Computed values

C2/m CuAl(010) homojunction with an interfacial chlorine coverage of 7.4 atoms/nm², listed from the bottom up, close-packed rows parallel
functional: PBEsol + Landauer transport
remark: the same calculation in r2SCAN missed its lab check on sharp joins of pure metals; an idealized interface; a lower structure may exist
Sharvin-corrected specific resistance: 18.7 fΩ m²
average probability of electron reflection: 92.2 %
area-normalised Landauer conductance, G/A: 0.04945 ×10¹⁵ S/m²

InGaZnO₄ in a low-density amorphous state at 5.53 g/cm³, Ga atom (bonded to 4 O; 3.94 Å from the defect) at interstitial H (charge -1; as H on metal; nearest metals Zn at 1.6 Å, Zn at 1.7 Å, Zn at 2.9 Å, Zn at 3.1 Å and In at 3.3 Å)
functional: DFT (r2SCAN)
remark: such values missed their lab check; a learned potential made the glass; usually not the lowest form at this charge
⁷¹Ga quadrupole coupling C_Q (eQV_zz/h): 34.0 MHz
electric-field-gradient (EFG) asymmetry η: 0.47

Si–Sn bond cleavage in SiH₃-SnH₃ (a cluster model of SiGeSn) by OH⁻ in aqueous solution, 3 further explicit waters, etchant at 1 mol/L, associative path
functional: r2SCAN-D4/SMD//B3LYP-D4
remark: this method missed its lab check
ΔG(separated reactants → reactant complex) at 25 °C: 32.6 kJ/mol
ΔG‡(TS1) vs. separated reactants (Si–O formation, 25 °C): 51.3 kJ/mol
free energy of intermediate 1 (adduct) at 25 °C with respect to the separated reactants: 39.0 kJ/mol
ΔG of TS2 vs. separated reactants (Si–Sn cleavage, 25 °C): 40.5 kJ/mol
G_rel of intermediate 2 after bond scission and attachment of a new group to the center (25 °C, reference: separated reactants): -30.8 kJ/mol
ΔG‡ for H transfer via TS3 measured from the separated reactants at 25 °C: -3.3 kJ/mol

otherwise H-terminated Si(001)-(2×1), reaction GeCl4(g) → GeCl3* + Cl* (dissociative adsorption) at the two atoms of one dimer (bare Ge and bare Ge), 2.36 nm² cell
functional: transition-state theory on HSE06-D3(BJ)//r2SCAN+rVV10 with a ωB97M-V cluster correction
remark: r2SCAN+rVV10 missed its lab check on barriers
log10 of the rate constant in s⁻¹ from the adsorbed state at 800 °C: 10.9
log10 of the rate constant in s⁻¹ from the adsorbed state at 1000 °C: 11.1

adsorbate-free Ru (0001) facet, surface Ru atom (bonded to 9 Ru, and to N of the adsorbate; 0.1 Å above the adsorbate-free surface's top heavy atom; one of 3 alike) beside intact adsorbed NH, coverage 0.99 per nm²
functional: r2SCAN on r2SCAN+rVV10 geometries
atoms-in-molecules (AIM) charge on Ru in the ground state: 0.17 e
atoms-in-molecules (AIM) charge on Ru with the core vacancy present and its charge counted: -0.13 e

monoclinic hafnium oxide (P2₁/c), Rhᵢ center, net spin 1 μB at charge +4 and 0 μB at charge +3
functional: hybrid DFT (HSE06)
remark: an unsure charge correction
generalised configuration coordinate offset ΔQ between the +4 and +3 charge states: 1.79 amu^½ Å
maximum atomic displacement between charge states +4 and +3: 0.07 Å

asymmetric 48.9° grain boundary (1 -4 0)/(-10 -2 7) (Σ51) in CsCl-type RhAl
functional: RPBE
remark: not checked against measurements
specific grain boundary energy: 1.55 J/m2

hydroxylated α-Al₂O₃(1-102) (4.1 terminal OH/nm², 4.1 bridging OH/nm²), Hf atom (in Cl3Hf; bonded to 3 Cl, and to 3 O of the surface) of the adsorbed product of the step O-H* + HfCl4 → O-HfCl3* + HCl, coverage 0.82 per nm²
functional: r2SCAN on r2SCAN+rVV10 geometries
remark: the product may have lower forms
atoms-in-molecules (AIM) charge on Hf in the ground state: 2.56 e
atoms-in-molecules (AIM) charge on Hf with the core vacancy present and its charge counted: 2.61 e
gain in QTAIM electron population of the adsorbate due to the core hole (exaggerates the charge transfer): 0.46

gas-phase ion-pair formation e⁻ + Hf(NMe2)(OH)3 → Hf(OH)3⁺ + NMe2⁻ + e⁻
functional: r2SCAN-D4//ωB97X-D3(BJ)
remark: not checked against measurements
0 K thermochemical threshold energy: 9.78 eV

gas-phase dissociative electron attachment e⁻ + Ru(allyl)Br(CO) → Ru(allyl)Br⁻ + CO
functional: PBE0-D3(BJ)//ωB97X-D3(BJ)
remark: not checked against measurements
0 K thermochemical threshold energy: 0.43 eV

amorphous Ga-Zn oxide (Ga:Zn = 1:1), Ga atom (bonded to 4 O; 3.83 Å from the defect) at an O vacancy (charge 0; the missing O was bonded to 1 Ga and 2 Zn; nearest metals Ga at 1.4 Å, Zn at 1.6 Å, Zn at 2.2 Å, Ga at 3.1 Å and Ga at 3.5 Å)
functional: HSE06 on r2SCAN geometries
remark: such values missed their lab check; a learned potential made the glass; the sign means little, as η is near 1
⁷¹Ga quadrupole coupling C_Q (eQV_zz/h): 20.1 MHz

third transition state in the aqueous cleavage of the Ga-N bond of Ga(OH)2(H2O)-NHGa(OH)2(H2O) (a cluster model of GaN) by HF2⁻ with NH4⁺, 3 further explicit waters, etchant at 1 mol/L, its parts already together, a path on which the metal first binds the new group; at this point: Ga-N breaks
functional: ωB97M-V/SMD//B3LYP-D4
Wiberg index of the scissile Ga–N bond to the leaving group: 0.09
central Ga atomic charge (IAO): 1.42 e
q_IAO(leaving N): -0.99 e

bare RuAl(110), S atom (in C4H9S; bonded to C, and to 2 Ru of the surface) of reacted BuSH (split into C4H9S (on Ru) and H (on Ru)), coverage 1.00 per nm²
functional: r2SCAN+rVV10
remark: other products may be lower
d_S-C: 1.86 Å
smallest r(S–Ru) to a substrate atom: 2.30 Å
max. S-Ru bond length (adsorbate-substrate): 2.32 Å
perpendicular height above the outermost heavy atom of the adsorbate-free substrate: 1.9 Å

alpha-quartz silica (P3₂21), nearest-neighbor Mg_{Si}–Fᵢ pair, charge -2, spin 1/2, about C1 symmetry, nucleus: O with 1 Si at 1.67 Å and 1 Mg at 2.19 Å, part of the defect and with the most spin
functional: hybrid DFT (HSE06)
smallest-magnitude principal value of the ¹⁷O hyperfine tensor: 87.0 MHz
¹⁷O principal hyperfine coupling constant (middle by magnitude): 89.7 MHz
principal component of A(¹⁷O) with the largest absolute value: -308 MHz
core spin-polarisation contribution to A_iso(¹⁷O): 111 MHz

the aqueous oxidation of the Si-H bond of Si(SiH3)(CH3)(OH)-H (a cluster model of silicon with carbon) by peracetic acid, 3 further explicit waters, etchant at 1 mol/L, multistep oxidation
functional: ωB97M-V/SMD//B3LYP-D4
remark: this method missed its lab check
electronic complexation energy (reactant complex minus separated reactants): -35.9 kJ/mol
TS1 electronic energy relative to the free reactants (Si-O bond forms): 32.1 kJ/mol
electronic energy of the intermediate (IM, adduct) relative to the separated-reactant asymptote: 24.9 kJ/mol
electronic energy of the second transition state relative to the separated reactants (H-O forms, Si-H breaks and O-O breaks): 60.6 kJ/mol
Eel(product complex) − Eel(separated reactants): -497.8 kJ/mol

Pt (Fm-3m), free-standing 0.63 nm diameter [100] nanowire, 8 atoms per repeat
functional: RPBE on rescaled PBEsol geometries
remark: not checked against measurements
energy ΔE above the bulk crystalline phase (T = 0 K): 1.137 eV per atom
excess energy per unit nominal surface area at 0 K: 1.82 J/m2

isolated system of one neutral iodine atom and one neutral lutetium atom, lowest electronic state found
functional: scalar-relativistic r2SCAN
highest occupied molecular orbital energy at a separation of 1.5 Å: -3.50 eV
highest occupied molecular orbital energy at a separation of 1.6 Å: -3.11 eV
highest occupied molecular orbital energy at a separation of 1.8 Å: -3.68 eV
highest occupied molecular orbital energy at a separation of 2 Å: -3.86 eV
highest occupied molecular orbital energy at a separation of 2.2 Å: -4.05 eV
highest occupied molecular orbital energy at a separation of 2.4 Å: -4.26 eV

tetragonal polymorph of Hf₀.₅Zr₀.₅O₂ (P42/nmc) with cerium replacing 12.5% of the host cations, clamped to the polar phase's (001) plane at 0% biaxial strain, in its own lowest orientation, one quasi-random Hf14Zr14Ce4O64 cell
functional: r2SCAN+rVV10
ECN(Ce): 7.4
d_mean(Ce), bond length: 2.295 Å
ECN(Hf): 6.3
d_mean(Hf), bond length: 2.134 Å
ECN(Zr): 6.5
d_mean(Zr), bond length: 2.156 Å

bare Mo(110), reaction MoCl5 → MoCl4* + Cl* at a full inhibitor layer of methanethiol (bound by MeSH → CH3S* + ½ H2; 7.8 per nm²), 1.54 nm² cell
functional: r2SCAN+rVV10
remark: an unconfirmed saddle
shorter reacting Mo–Cl bond distance at the saddle point: 2.78 Å
longer of the two Mo-Cl distances involved in the reaction at the transition state: 3.00 Å

titanium trialuminide (Al₃Ti) (I4/mmm), 0.2 at.% excess Al, D022 structure
functional: PBEsol + dilute-defect thermodynamics
remark: the same calculation in r2SCAN missed its lab check on diffusion in compounds
basal-plane apparent activation energy for diffusion by the Ti interstitial mechanism at 300 °C, formation plus migration: 6.20 eV

gas-phase reaction Al(dmap)(CH3)2 → Al(CH3NCH2CH(CH3)O)(CH3)2 + CH3, dmap: 1-dimethylamino-2-propoxide
functional: CCSD(T)//PBE0-D3(BJ)
remark: not checked against measurements
ΔH_298K of reaction: 332.1 kJ/mol

CH₃CH₂CH₂* ⟶ CH₃CH₂CH* + H* at the Si-terminated (011) facet of IrSi (lattice constants b < a < c)
functional: harmonic transition-state theory on optB88-vdW//rev-vdW-DF2
remark: the same calculation in rev-vdW-DF2 missed its lab check on barriers
log10(kf/s⁻¹) at 200 °C: 2.3
log10(kf/s⁻¹) at 300 °C: 4.2
log10(kf/s⁻¹) at 400 °C: 5.5
log10 of the reverse rate constant in s⁻¹ at 300 °C, per site at unit coverages: 9.6

baddeleyite (zirconia), nearest-neighbor Cl_{O}–Hᵢ pair, charge 0, at a 3-fold site of O, C1 symmetry, local vibrational mode: the highest of 3
functional: HSE06 at r2SCAN's lattice
ω_harm (72-site cell, 1 k-point): 1510 cm^-1

free-standing (100) slab of antipolar orthorhombic (Pbca) Hf₀.₅Zr₀.₅O₂ with 2 cation layers, indexed on a 10.0 × 5.2 × 5.1 Å cell, Hf and Zr in alternate planes, bare
functional: r2SCAN+rVV10
remark: not checked against measurements
surface stress f along the 5.06 Å cell axis (f > 0 for tension): -3.77 N/m
surface stress f⊥ (perpendicular to the 5.06 Å cell edge, positive for tension): -0.19 N/m
magnitude of the surface shear stress along the 5.06 Å cell edge: 0.00 N/m

HfO₂:Sc (Pca2₁, 12.5% cation-site substitution, 3.12% of O sites vacant for charge balance), stress-free, one quasi-random Hf28Sc4O62 cell, single domain, axis 1 the long one and 3 along the polarization as counted from fluorite
functional: hybrid DFT (HSE06)
remark: not checked against measurements
piezoelectric strain coefficient d33: -1.1 pm/V
piezoelectric strain coefficient d31: -2.5 pm/V
piezoelectric strain coefficient d32: -1.3 pm/V
piezoelectric strain coefficient d15: -1.7 pm/V
piezoelectric strain coefficient d24: 6.2 pm/V
thin-film piezoelectric coefficient d33,f along c, substrate-clamped: -2.15 pm/V

isolated system of one neutral zirconium atom and one neutral iodine atom, lowest electronic state found, spin-unrestricted
functional: scalar-relativistic r2SCAN
net number of unpaired spins at a separation of 0.8 Å: 1
net number of unpaired spins at a separation of 0.9 Å: 1
net number of unpaired spins at a separation of 1 Å: 1
net number of unpaired spins at a separation of 1.1 Å: 1
net number of unpaired spins at a separation of 1.2 Å: 1
net number of unpaired spins at a separation of 1.3 Å: 1

Ru2Si (Pnma), r2SCAN structure, axes b < a < c
functional: r2SCAN + spin-orbit coupling
G/A (ballistic) across (001): 0.486 ×10¹⁵ S/m²
G/A (ballistic) across (100): 0.469 ×10¹⁵ S/m²
G/A (ballistic) across (010): 0.732 ×10¹⁵ S/m²
G/A (ballistic) across (110): 0.638 ×10¹⁵ S/m²
G/A (ballistic) across (101): 0.503 ×10¹⁵ S/m²
G/A (ballistic) across (011): 0.670 ×10¹⁵ S/m²

amorphous form of In₂O₃, In atom (bonded to 6 O; 2.72 Å from the defect) (the higher in coupling of 2 such) at interstitial H (charge +1; as a hydroxyl; nearest metals In at 2.7 Å, In at 2.7 Å, In at 2.7 Å, In at 2.8 Å and In at 2.9 Å)
functional: DFT (r2SCAN)
remark: such values missed their lab check, which had only other elements; a learned potential made the glass
indium-115 quadrupolar coupling C_Q: -136 MHz
electric-field-gradient (EFG) asymmetry η: 0.43

aqueous cleavage of the Si-O bond of Si(OH)2-O in the ring Si(OH)2O(Si(OH)2O)3 (a cluster model of SiO2) by acid hydrolysis with H3O⁺, 3 further explicit waters, etchant at 1 mol/L, an alternative to the lowest path found, associative path
functional: PBE0-D3(BJ)/SMD//B3LYP-D4
remark: this method missed its lab check; probably too high, as the hydronium must stay beside the bond
maximum Gibbs energy rise from the reactants or any minimum to a later transition state at 25 °C: 83.2 kJ/mol

amorphous In-Ga-O with In:Ga = 3:1, O atom (neighbours Ga at 1.90 Å (which has 4 O), In at 2.13 Å (6 O), In at 2.13 Å (5 O), In at 2.49 Å (6 O)), defect-free, quenched sample 2, 1 eV broadening, energy scale calibrated to ZnO's measured peak
functional: r2SCAN with a full core hole
remark: not checked against measurements; a learned potential made the glass
oxygen K-edge photoabsorption cross section at peak 1 of 2: 1.21 Mb
absolute height of the 2nd of 2 peaks in the oxygen K-edge absorption spectrum: 0.97 Mb

Nb2N (P-31m), dissolved Mo, rich limits set by the pure elements or spontaneous vacancies, ignoring other compounds
functional: optB86b-vdW on r2SCAN geometries
remark: the same calculation in r2SCAN missed its lab check; this route is in doubt
activation energy for Nb-vacancy-mediated diffusion at equilibrium under Nb-rich conditions, referenced to the most stable site: 6.14 eV
activation energy for Nb-vacancy-mediated diffusion at equilibrium under N-rich conditions, referenced to the most stable site: 4.56 eV

gaseous FeH2(CO)4, name: tetracarbonyldihydridoiron
functional: PBE0-D3(BJ)//ωB97X-D3(BJ)
remark: not checked against measurements; a ground state's spin is unsure
AIE (cation rearranges): 7.71 eV